Computed values

formula & symmetry & theory & remark & energy relative to the composition-weighted average of NaCN and KCN in their Pmmn forms [meV atom⁻¹] \\
\hline
K3NaC4N4 & Fmm2 & PBEsol & doubtful: the cell and its end members may not have kept one structure & 8.417 \\